With HSE06, we obtain for O vacancy in the vicinity of the a-SiO$_2$/a-ZrO$_2$ interface (1.3 Å from interface 2 in a-ZrO$_2$, coordinated by 3 Zr) (remark: one site in one model; the glass itself may hold the carrier; the defect moves or rebonds away from this site; a nearby site is lower; a lower state of another sort isn't counted; a lower structure may be missing; this method missed its lab check) a +2/0 trap level above the valence band edge of amorphous ZrO$_2$ of 4.60 eV, a trap level (+2/0) below E$_C$ of a-ZrO$_2$ of 0.46 eV, a +2/0 trap level above the valence band edge of amorphous SiO$_2$ of 5.08 eV and a trap level (+2/0) below E$_C$ of a-SiO$_2$ of 2.39 eV.
Calculations on extra O atom at an interstitial site near the amorphous ZrO$_2$/amorphous Al$_2$O$_3$ interface (located 5.3 Å inside the amorphous ZrO$_2$ layer from interface 1, coordinated by 1 O + 2 Zr at charge +2 and by 3 Zr at charge -2) with HSE06 (remark: one site in one model; this method missed its lab check) yield a +1/0 trap level above the valence band edge of amorphous ZrO$_2$ of 1.57 eV, a trap level (+1/0) below E$_C$ of a-ZrO$_2$ of 3.49 eV, a +1/0 trap level above the valence band edge of amorphous Al$_2$O$_3$ of 1.59 eV and a trap level (+1/0) below E$_C$ of a-Al$_2$O$_3$ of 3.84 eV.